We ran r2SCAN on Zr at the Σ11 (113)[1-10] symmetric tilt grain boundary in fcc Cu (substituting for Cu 1.2 Å from the boundary plane, one solute atom per 0.85 nm²) (remark: this method missed its lab check) and found that its energy change on moving the solute from a substitutional site in bulk Cu to the segregation site is -0.29 eV.